DFT (PBEsol) run on Nb2Pd in Fmmm, (100) surface plane, 9.0 Å thick finished: calculated band gap = 0.0 eV
HSE06 hybrid DFT run on Na2HgF4 in C2/m, (001) surface plane, 10.2 Å thick finished: calculated band gap = 4.4 eV
DFT (PBEsol) run on VCo3, (0001) film, ~14 Å thick (remark: doubtful) finished: calculated band gap = 0.0 eV
DFT (PBEsol) run on Ca2Ga3Al in Cm, (010) surface, 4.5 Å film finished: calculated band gap = 0.0 eV
HSE12s run on Sc6GeS5 in C2/m, (010) surface plane, 5.5 Å thick finished: calculated band gap = 0.0 eV
r2SCAN meta-GGA run on BeO in P63/m, (0001) surface plane, 8.3 Å thick finished: calculated band gap = 6.6 eV [experimental value: bulk BeO (P63mc): band gap = 10.6 eV]
r2SCAN meta-GGA run on AgCu2Al2 in P4/mbm, (101) surface plane, 10.3 Å thick finished: calculated band gap = 0.0 eV
evGW0@r2SCAN run on gray As in R-3m, sheet, 1 layer finished: calculated band gap = 3.2 eV [experimental value: bulk As (grey amorphous): band gap = 1.2 eV (300 K)]